Computed values

We ran RPBE on Cu substituting for Mo at the (114)[1-10] symmetric tilt grain boundary in C11b MoSi2 (one solute atom per 0.81 nm²) (remark: not checked against measurements) and found that its min E_seg vs. substitutional solute in bulk MoSi2 (E_seg < 0: segregation favored) is -1.59 eV.